Calculated properties

| formula | system | functional | remark | result |
|---|---|---|---|---|
| cubic ZnS (F-43m) with Al/(Al+Zn) = 3.12% (8.0×10²⁰ cm⁻³) | periodic dopants in charge state q = 0, undoped lattice parameters from r2SCAN, w/o SOC | TASK on r2SCAN geometries | the same calculation in HSE06 missed its lab check; the sampled k-points may miss some valleys | increase in the optical gap ΔEg,opt (undoped host, equal electron density in jellium) 0.941 eV; m*_opt (undoped host + jellium, same electron concentration) 0.483 mₑ; unscreened ħω_p (undoped host, same electron count, jellium background) 1.51 eV |
| CH3CH(CH3)OH* → CH3C(CH3)OH* + H* on Ru(0001) precovered with 1.3 dmpd nm⁻² | 1.59 nm² cell, dmpd: 2,4-dimethylpentadienyl | RPBE//rev-vdW-DF2 | the reactant is unbound in this method, so this means little | ETS − EIS, with the adsorbed reactant as initial state 1.19 eV |